BaSrAl4S4Se4 (C222)
functional: r²SCAN
bulk modulus: 35 GPa

Sc2ZrO (Cmmm)
functional: PBEsol
bulk modulus: 102 GPa

Ba2ZrTaO6 (Fm-3m, no. 225)
functional: PBEsol
bulk modulus: 178 GPa

Se3S5 (P1, no. 1)
functional: r2SCAN+D3(BJ)
bulk modulus: 14 GPa

TaTi3Mn8Al4 (Pm-3m, no. 221)
functional: SevenNet-0 (machine-learned potential)
bulk modulus: 196 GPa

Nb11W (Immm, no. 71)
functional: PBEsol
bulk modulus: 191 GPa

Zn4SnSiGe2P8 (Cm, no. 8)
functional: PET-OMAD-S (machine-learned potential)
bulk modulus: 74 GPa

Sc2Sb2SeS5 (Pm, no. 6)
functional: PET-OMat-S+D3(BJ) (machine-learned potential)
bulk modulus: 38 GPa